Q: What does r2SCAN+rVV10 give for oxygen vacancy near the a-HfO2/a-SiO2 interface (model 2) (1.2 Å into the amorphous SiO2 from interface 1, total charge 0, reaction: Si-Si + HF → Si-F + H-Si) (remark: one path at one site in one model; an end point may not be fully relaxed; may include a change elsewhere in the stack; the reactants have a lower arrangement; the products have a lower arrangement; not checked against measurements)?
A: The reaction energy, ΔE is -0.42 eV.

Q: What does rev-vdW-DF2 give for H loss from SiHI2* to give SiI2* and H* on the Si-terminated (110) facet of Mo3Si already carrying 14.8 N adatoms per nm² (1.35 nm² cell) (remark: this method missed its lab check on clean surfaces' barriers; the surface itself rearranges; the layer rearranges into a lower form than its reference; the layer has a lower arrangement that the search missed; counts from the reactant's rearranged layer; the top may be too high, as its layer is in a higher form than the reactant's; may include a further rebuilding of the surface)?
A: The forward barrier E_a,fwd, referenced to the adsorbed reactant is 0.53 eV.